Calculated properties

| formula | symmetry | functional | remark | enthalpy of mixing ΔH_mix from the C2/m end members In₃Al₂As₅ and Ga₃Al₂As₅ [meV per atom] |
|---|---|---|---|---|
| In₂GaAl₂As₅ | C2/m, No. 12 | PET-MAD-S 1.6 (machine-learned potential) | doubtful: the cell and its end members may not have kept one structure | 6.874 |